Formula	Case	Method	Nearest nonbonded approach of adsorbate C to surface H [Å]	Largest adsorption-induced change in C-O bond length [Å]
CO/AlN(10-10)-(NH2,H) with one NH2 on every top Al and one H on every top N	not dissociated, surface concentration 1.08E14 cm-2	r²SCAN+rVV10	2.61	0.002